| formula | symmetry | system | theory | result |
|---|---|---|---|---|
| intermetallic HfNiGa | I4mm, no. 107 | - | r²SCAN | softest optical mode frequency at q = 0 (negative if unstable) 123.9 cm⁻¹; phonon contribution to the basal-plane electrical resistivity at 300 K 52.57 μΩ-cm; ρc (phonon-limited, 300 K) 53.54 μΩ-cm; e-ph coupling constant 1.101; mean free path le of conduction electrons at 300 K 2.224 nm |
| intermetallic RuIn3 | P4_2/mnm, no. 136 | applied [001]–[110] shear of +3.6% | PET-MAD-S 1.6 (machine-learned potential) | softest optical mode frequency at q = 0 (negative if unstable) 57.92 cm⁻¹ |
| Mg3N2 (magnesium nitride) | R-3c, no. 167 | at p = 8 GPa | GGA-PBEsol | softest optical mode frequency at q = 0 (negative if unstable) 229.3 cm⁻¹; mean κ_lat (T = 300 K) 19.21 W/(m·K); lattice thermal conductivity perpendicular to the c axis at 300 K 18.71 W/(m·K); phonon thermal conductivity along the c-axis at 300 K 20.21 W/(m·K); direction-averaged lattice contribution to the thermal conductivity at 300 K with every element isotopically pure 20.08 W/(m·K) |
| ScNaSe2 (scandium sodium selenide) | R3m, no. 160 | - | r²SCAN | softest optical mode frequency at q = 0 (negative if unstable) 80.14 cm⁻¹; mean high-frequency relative permittivity 5.692; long-wavelength index of refraction (isotropic average) 2.386; ne − no -0.506 |